Computed values

Task: estimate the LAK on r²SCAN geometries result for an O atom (bonded to 1 In, 2 Ga and 1 Zn; 3.11 Å from the defect) at an O vacancy holding one H (charge -1; as H on metal; the missing O was bonded to 1 In and 2 Ga; nearest metals Ga at 1.7 Å, Ga at 1.8 Å, In at 2.4 Å, Zn at 2.8 Å and Zn at 3.2 Å) in amorphous form of InGaZnO4 (remark: such values missed their lab check; a learned potential made the glass; metals trap two of the electrons, and in HSE06 such forms are almost never as stable as charge +1).
Answer: quadrupole coupling C_Q of ¹⁷O 3.51 MHz

Q: What does HSE06+rVV10 on r²SCAN+rVV10 geometries give for single Ca atom on S-deficient freestanding monolayer 1T-TiS2, one S atom removed from the top surface (remark: the same calculation in r2SCAN+rVV10 missed its lab check)?
A: The binding energy (at its deepest site, against the free atom, positive if bound) is 4.36 eV, the energy relative to the free atom (at the transition state for passing through) is -1.98 eV, the energy relative to an adatom on the pristine sheet (at its deepest site) is 0.00 eV and the energy relative to an adatom on the pristine sheet (at the transition state for passing through) is 2.38 eV.

Task: estimate the LAK on r²SCAN geometries result for an O atom (bonded to 3 In; 3.98 Å from the defect) at interstitial H (charge +1; as a hydroxyl; nearest metals In at 2.6 Å, Ga at 2.7 Å, In at 2.7 Å, In at 3.3 Å and In at 3.4 Å) in amorphous In-Ga-Zn-O (In:Ga:Zn = 10:1:1) (remark: such values missed their lab check; a learned potential made the glass; includes a lasting rearrangement of the glass).
Answer: quadrupole coupling C_Q of ¹⁷O 4.05 MHz

Q: What does r2SCAN give for an O atom (bonded to 3 In and 1 Zn; 3.49 Å from the defect) at an O vacancy holding two H (charge +2; as one H on metal and a hydroxyl; the missing O was bonded to 4 In; nearest metals In at 2.2 Å, In at 2.2 Å, In at 2.5 Å, Zn at 3.0 Å and In at 3.1 Å) in amorphous In-Ga-Zn oxide (In:Ga:Zn = 2:1:3) (remark: not checked against measurements; a learned potential made the glass; includes a lasting rearrangement of the glass; without the cell's charged background, about 0.2 eV higher per unit of positive charge; with the core hole its sign may differ)?
A: The initial-state O 1s binding-energy shift (relative to its element's mean in the defect-free film) is -0.30 eV and the initial-state O 1s binding-energy shift (relative to the same atom without the defect) is -0.11 eV.

Q: What does ωB97X-D3(BJ) give for the gas-phase reaction Zr(OH)F3 + H2O → Zr(OH)2F2 + HF?
A: The Zr-F distance (reacting bond in the first reactant) is 1.91 Å, the Zr-F Mayer bond order (reacting bond in the first reactant) is 0.89, the Hirshfeld charge on the Zr in the first reactant is 1.01 e, the H-O distance (reacting bond in the second reactant) is 0.96 Å and the H-O Mayer bond order (reacting bond in the second reactant) is 1.00.

Q: What does r2SCAN give for a Zn atom (bonded to 4 O; 3.87 Å from the defect) at an O vacancy (charge 0; the missing O was bonded to 4 In; nearest metals In at 1.4 Å, In at 2.0 Å, In at 2.4 Å, In at 2.5 Å and Zn at 3.3 Å) in amorphous oxide of In and Zn in the atomic ratio 1:1 (remark: such values missed their lab check; a learned potential made the glass)?
A: The quadrupole coupling C_Q of ⁶⁷Zn is 20.1 MHz and the field-gradient asymmetry η is 0.84.

Task: estimate the RPBE//rev-vdW-DF2 result for Ir(Me-amd)(CO)2 adsorbed on Ir(111) precovered with 7.4 Si per nm² (1.61 nm² cell, Me-amd: N,N'-dimethylacetamidinate) (remark: the same calculation in rev-vdW-DF2 missed its lab check on clean surfaces; the surface itself rearranges; it binds differently on the clean surface).
Answer: change in adsorption energy from the clean surface (positive if weaker) 0.10 eV

Q: What does optB88-vdW//rev-vdW-DF2 give for AlH3(N(CH3)3) adsorbed on Al-terminated Al3Ta(110) precovered with 5.7 I per nm² (simulation cell of 1.4 nm² in the surface plane) (remark: the same calculation in rev-vdW-DF2 missed its lab check on clean surfaces; the layer rearranges into a higher form than its reference, and a lower one may exist; an adsorbed state may be short-lived; it binds differently on the clean surface)?
A: The change in adsorption energy from the clean surface (positive if weaker) is -0.17 eV.

Q: What does r2SCAN give for an As-vacancy defect near the interface of pseudomorphically strained In0.5Al0.5As on In0.5Ga0.5As(001) (8.1 Å from interface 2 on the In0.5Al0.5As side, at a site with 2 Al and 2 In nearest neighbours) (remark: one site in one model; one charge is only metastable; the defect moves or rebonds away from this site; includes a wider rearrangement of the stack; not converged with the cell's size; the same calculation in HSE06 missed its lab check)?
A: The transition level above valence band of In0.5Ga0.5As (-2/-3) is 0.88 eV.

Q: What does r²SCAN+rVV10 on rev-vdW-DF2 geometries give for an ordered monolayer of the thiol C18H38S (R-SH → RS* + H*, R = octadecyl, H* on a surface anion) on bare tetragonal SrTiO3(001), TiO2-ended (remark: not checked against measurements; a small difference, which magnifies errors; at one density or more, protons moved, so the layer isn't quite the equation's product)?
A: The reaction energy per added molecule (on going from 3.30 to 4.95 per nm², negative if favourable) is -2.7 eV.

Task: estimate the HSE06 result for interstitial In near the interface of amorphous Al2O3 on amorphous InGaZn4O7 (6.4 Å into the amorphous InGaZn4O7 from interface 1, bonded to 5 O at charge +3) (remark: one site in one model; the defect moves or rebonds away from this site).
Answer: net spin moment (charge state +3) 0.00 μB, length of the In atom's shortest bond, to O (charge state +3) 2.036 Å and intrinsic atomic orbital (IAO) charge of the In atom (charge state +3) 1.11 e

Task: estimate the r²SCAN+rVV10 result for the removal of one surface atom as H2O(g) on HBr-adsorbed α-quartz SiO2(0001) (7.0 molecules/nm², initially bare with Si–O–Si termination) (lateral cell area of 1.44 nm²) (remark: not checked against measurements; a rebuilt layer, which a real surface needn't reach; an upper bound).
Answer: removal energy (at the easiest site found, with any ligands taken from the surface) 1.04 eV

Task: estimate the RPBE//rev-vdW-DF2 result for HCHO adsorbed on Ru(0001) precovered with 1.3 PhEt per nm² (1.59 nm² cell, PhEt: ethylbenzene) (remark: the same calculation in rev-vdW-DF2 missed its lab check on clean surfaces; the clean surface's cell may differ in width).
Answer: change in adsorption energy from the clean surface (positive if weaker) 0.08 eV

Task: estimate the r²SCAN with semicore states result for an O atom (bonded to 4 In at 2.06 to 2.36 Å) in amorphous oxide of In and Ga in the atomic ratio 2:1 (pristine structure from quench run 4) (remark: such values missed their lab check; a learned potential made the glass).
Answer: quadrupole coupling C_Q of ¹⁷O 1.42 MHz

Q: What does r²SCAN+rVV10 on rescaled r²SCAN geometries give for one P atom captured by the N monovacancy in tantalum nitride (TaN) (space group #189) (remark: not checked against measurements; the small cell strains the interstitial, raising its energy)?
A: The log10 of the vacancies per host atom needed to trap half of the P (100 °C) is -56.3, the log10 of the vacancies per host atom needed to trap half of the P (400 °C) is -31.0 and the log10 of the vacancies per host atom needed to trap half of the P (800 °C) is -19.3.

Task: estimate the r2SCAN result for O diffusion along the coincidence interface of Cu(111) with Ta-terminated trigonal Ta2N(0001) (matched at 13:9 surface cells, rotated by 13.9°, Ta2N strained by -1.2% and -1.2%) (remark: this method missed its lab check; an idealized interface).
Answer: activation energy including any defect formation (along [-101]) 1.47 eV, activation energy including any defect formation (along [1-21]) 1.47 eV, activation energy in the easiest direction minus the bulk's 0.88 eV and activation energy in the easiest direction minus the bulk's, plus the segregation energy -1.66 eV

Q: What does r²SCAN on HSE06 geometries give for the Cd_Ga-V_N associate in wurtzite GaN (space group #186) (charge +1, spin 1/2, about Cs symmetry, nucleus: Ga with 4 N at 1.93 to 1.99 Å, 5.16 Å from the atom with the most spin) (remark: this charge is never the stable one; rough, as it's sensitive to the k-mesh; the isotropic part lacks core polarization; in a test radical the isotropic part was over 25% off the all-electron value)?
A: The isotropic ⁶⁹Ga hyperfine coupling a is 25.3 MHz and the axial ⁶⁹Ga hyperfine coupling b (A∥ = a + 2b) is 1.61 MHz.

Q: What does DD-PBE0 + transition-state theory with r²SCAN prefactors give for interstitial H in amorphous In-W-O with an In/W atomic ratio of 5/1 (165-atom cell, configuration 4) (remark: a learned potential made the glass; the activation energy is too high, to judge by measurements on In-Ga-Zn oxides)?
A: The log10 of the defect's diffusivity in cm²/s (charge +1, at 100 °C) is -19.2, the log10 of the defect's diffusivity in cm²/s (charge +1, at 200 °C) is -15.5, the log10 of the defect's diffusivity in cm²/s (charge +1, at 300 °C) is -13.0 and the log10 of the defect's diffusivity in cm²/s (charge +1, at 400 °C) is -11.3.

Task: estimate the LAK on r²SCAN geometries result for silicon-doped TiO2 in the anatase (I41/amd) structure (Si on 3.12% of Ti sites, 9.1×10²⁰ Si atoms per cm³) (regularly spaced neutral dopants, constrained to the pristine r2SCAN cell, no SO coupling) (remark: the same calculation in HSE06 missed its lab check; other states lie between the host-like edges).
Answer: calculated change in the band gap on doping (between the host-like band edges) 0.011 eV

Q: What does HSE06 give for a Ga dangling bond (backed by two As and one O) with added Cl near the interface of Al2O3 on cation-terminated In0.5Ga0.5As(001) (0.3 Å into the In0.5Ga0.5As from interface 2, the lower cation-terminated (001) face of In0.5Ga0.5As against Al2O3) (remark: one site in one model; the passivant also bonds to other atoms)?
A: The net spin moment (charge state 0) is 0.00 μB, the length of the Cl atom's shortest bond, to Ga (charge state 0) is 2.331 Å and the intrinsic atomic orbital (IAO) charge of the Cl atom (charge state 0) is -0.24 e.

Q: What does HSE06 ΔSCF give for a Si atom (bonded to 4 N at 1.72 to 1.94 Å; 0.0 Å from the defect's centre; 0.6 Å into the amorphous Si3N4 from the interface at the N face (000-1) of GaN) at a Si dangling bond (backed by three N) (charge +1; 0.6 Å into the amorphous Si3N4 from the interface at the N face (000-1) of GaN) in a stack of Si3N4 on polar-face GaN (remark: atoms' shifts narrowly missed their lab check; one small model of the interface; the frozen core made Si's shifts 12% too large in test molecules)?
A: The core-level Si 2p binding-energy shift (relative to the mean line inside the amorphous Si3N4 without the defect) is 0.79 eV.

Q: What does HSE06 give for an N vacancy near the interface of pseudomorphic Al0.25Ga0.75N on GaN(0001) (1.6 Å into the Al0.25Ga0.75N from interface 2, the N face, (000-1), of GaN against Al0.25Ga0.75N) (remark: one site in one model; shallow levels aren't counted)?
A: The stable charge with the Fermi level at the VBM of GaN is 3 e and the stable charge with the Fermi level at the CBM of GaN is 0.00 e.

Task: estimate the binary-encounter-Bethe (BEB) theory on G0W0 levels//ωB97X-D3(BJ) result for gaseous GeMe3(NEt2) (name: (diethylamino)trimethylgermane) (remark: not checked against measurements).
Answer: total electron-impact ionization cross section at 8 eV 0.0260 Å², total electron-impact ionization cross section at 10 eV 0.407 Å², total electron-impact ionization cross section at 12 eV 1.22 Å², total electron-impact ionization cross section at 15 eV 3.96 Å², total electron-impact ionization cross section at 20 eV 10.5 Å² and total electron-impact ionization cross section at 30 eV 19.7 Å²

Q: What does r²SCAN on HSE06 geometries give for Ta on Hf's site next to Zr on Hf's site in HfO2 (space group Pca21) (charge -1, spin 1, about C1 symmetry, nucleus: Ta with 7 O at 2.12 to 2.30 Å, part of the defect and with the most spin) (remark: transition-metal guests' couplings missed their lab check; the electron may be partly the host's own; the orbital term is left out, and may be large; the isotropic part lacks core polarization; in a test radical the isotropic part was over 25% off the all-electron value)?
A: The axial ¹⁸¹Ta hyperfine coupling b (A∥ = a + 2b) is 12.7 MHz.

Task: estimate the HSE06 on r²SCAN geometries result for a Zn atom (bonded to 3 O; to 4 O without the defect; 2.00 Å from the defect) at an O vacancy (charge 0; the missing O was bonded to 2 Ga and 1 Zn; nearest metals Ga at 1.5 Å, Ga at 1.7 Å, Zn at 2.0 Å, Zn at 3.5 Å and Ga at 3.6 Å) in amorphous In-Ga-Zn-O (In:Ga:Zn = 1:1:2) (remark: such values missed their lab check; a learned potential made the glass).
Answer: quadrupole coupling C_Q of ⁶⁷Zn 26.6 MHz

Q: What does rev-vdW-DF2 with HSE06 band edges give for the Y_Sb defect in stibnite S3Sb2 (space group #62) (4c site, 5 sulfur neighbours, average distance 2.70 Å, chemical potentials fixed at the pure-element values) (remark: a lower state may be missing; not checked against measurements)?
A: The formation energy with Fermi level in mid gap is -4.44 eV and the most stable charge with Fermi level in mid gap is 0.00 e.

Q: What does r²SCAN+rVV10 give for O2 adsorbed on the clean adatom–rest-atom reconstructed Ge(111)-(2×2) surface (non-dissociative adsorption, θ = 0.60 nm⁻²) (remark: at best metastable, as a reacted form is lower in r2SCAN+rVV10; a bond of the surface opens)?
A: The net Bader charge on the adsorbate is -1.20 e, the vacuum level shift on adsorption is 0.14 eV and the magnitude of the adsorbate's Hirshfeld spin moment is 0.00 μB.

Task: estimate the r2SCAN result for an additional O atom in a-Cu50Ta50 (results from individual cells averaged) (remark: not checked against measurements; a learned potential made the glass).
Answer: zero-point correction to the activation energy of permeation (from triplet O2 gas) 0.01 eV

Task: estimate the RPBE//rev-vdW-DF2 result for the reaction Mo((CH3)3CN)2Cl2* → Mo((CH3)3CN)2Cl* + Cl* on Mo(110) precovered with 11.4 Si per nm² (1.75 nm² cell) (remark: the surface itself rearranges; an adsorbed state may be short-lived; the reactant is unbound in this method, so this means little).
Answer: activation barrier from the adsorbed reactant 0.23 eV

Q: What does DD-r²SCAN give for the Al_Si defect in zircon-type O4SiZr (total magnetization (μB): 1 for q = 0, 0 for q = -1) (remark: the same atoms are lower as another defect; such values missed their lab check)?
A: The relaxation energy (charge 0, from the geometry of charge -1) is 1.13 eV, the Huang Rhys factor (charge 0, from the geometry of charge -1) is 26, the effective phonon energy (charge 0, along the 0/-1 configuration coordinate) is 37 meV, the relaxation energy (charge -1, from the geometry of charge 0) is 1.49 eV, the Huang Rhys factor (charge -1, from the geometry of charge 0) is 31 and the effective phonon energy (charge -1, along the 0/-1 configuration coordinate) is 42 meV.

Q: What does HSE06 on r²SCAN geometries give for O on Si's site at the Frank partial of interstitial type in Si (space group Fd-3m) (Burgers vector 1/3⟨111⟩, line along ⟨110⟩, fault plane (111), core structure: 5/7 ring, with every atom fourfold, one defect per 15.4 Å of line) (remark: not checked against measurements)?
A: The most stable charge state (at the core, Fermi level at mid-gap) is 0.00 e, the most stable charge state (in the bulk, Fermi level at mid-gap) is 0.00 e and the transition level above the bulk valence band (0/-1, in the bulk) is 0.81 eV.

Task: estimate the r²SCAN ΔSCF on r²SCAN+rVV10 geometries result for an Al atom (in C2H6Al; bonded to 2 C, and to 2 O of the surface) of the adsorbed product of the step O-H* + AlMe3 → O-AlMe2* + CH4 on TiN(111), with a full layer of O in the places of the next N, and H on one O in three (coverage 1.08 per nm²) (remark: its lab check passed, but had no case like this; an idealized termination; its calibration, in a metal, may not carry over; the product may have lower forms).
Answer: core-level Al 2p3/2 binding energy (from the Fermi level, calibrated to one measured line) 73.70 eV